DFT results

(111)-oriented silicon in which every top surface atom carries one Br atom, etch step (*Si)3SiBr + H2O(g) → (*Si)3Si(OH) + HBr(g) (H2O replacing Br), 1.15 nm² supercell
functional: r2SCAN+rVV10
remark: its k-points omit Γ, so the gap may be too wide
slab HOMO energy vs. vacuum before the reaction step: -5.68 eV
slab LUMO energy vs. vacuum before the reaction step: -4.40 eV
slab HOMO energy vs. vacuum after reaction, with any gas-phase product removed: -5.65 eV

α-cristobalite SiO2(101) with 4.9 single silanols per nm², reaction Si-O-H* + AlMe3 → Si-O-AlMe2* + CH4 (next cycle's ligand exchange; following O-H* + SiCl4 → O-SiCl3* + HCl and then O-SiCl3* + H2O → O-SiCl2(OH)* + HCl and then O-SiCl2(OH)* + H2O → O-SiCl(OH)2* + HCl and then O-SiCl(OH)2* + H2O → O-Si(OH)3* + HCl; the grafted Si is bonded to one O of the surface), 1.63 nm² cell
functional: r2SCAN+rVV10
slab HOMO energy vs. vacuum before reaction: -7.95 eV
energy of the slab's lowest unoccupied state relative to the vacuum level before reaction: -1.39 eV
out-of-plane dipole moment change per cell from the starting surface to the transition state (outward positive): 0.01 e Å